With DFT (r2SCAN), we obtain for Tm2MgGe2 (space group P4/mbm) an average QTAIM atomic volume of Tm of 17.5 Å³, an average QTAIM atomic volume of Mg of 11.3 Å³ and an average QTAIM atomic volume of Ge of 30.1 Å³.

With r2SCAN shifted to the HSE06 gap, we obtain for NaTl2RhF6 (space group Fm-3m) a photon energy at which the direct absorption coefficient reaches 10 μm⁻¹ of 6.98 eV, a linear absorption coefficient (direct transitions, 589 nm) of 0.00 per μm and an ideal solar cell efficiency for a 0.5 μm thick absorber with direct absorption only of 0.0 %.